Calculated properties

Formula	Case	Theory	Remark	Energy of the transition state relative to the gas-phase reactant [eV]
*HCOOH → *COOH + *H on PF3*-precovered Mo(110), 3.6 PF3* nm⁻²	in-plane cell area 1.12 nm²	optB88-vdW//rev-vdW-DF2	the same calculation in rev-vdW-DF2 missed its lab check on clean surfaces' barriers; any barrier to entering the layer is left out	-1.38